DFT results

- clean monoclinic ZrO2(-111) surface, surface Zr atom (bonded to 6 O, and to Cl of the adsorbate; 1.3 Å below the adsorbate-free surface's top heavy atom; one of 4 alike) beside reacted PCl3 (split into Cl2P (on O and Zr) and Cl (on Zr)), coverage 0.75 per nm²: r²SCAN ΔSCF on r²SCAN+rVV10 geometries (remark: its lab check passed, but had no case like this; its calibration, in a metal, may not carry over; other products may be lower; less sure for a transition metal in a compound) BE(Zr 3d5/2) relative to E_vac of the surface prior to adsorption (single-line experimental calibration) 186.82 eV